First-principles data

DFT (r2SCAN) run on O vacancy near the interface between monoclinic HfO2(001) and amorphous SiO2, HfO2 on top, 0.2 Å into the monoclinic HfO2 from interface 1, total charge 0, reaction: the O vacancy + H2 → 2 H on its cations (remark: one path at one site in one model; not checked against measurements) finished: ΔEIS vs. neutral site + H2(g) = -0.02 eV, ΔETS vs. neutral site + H2(g) = 0.72 eV, energy of the reaction-path end point relative to the neutral site and H2 at infinite separation = -0.94 eV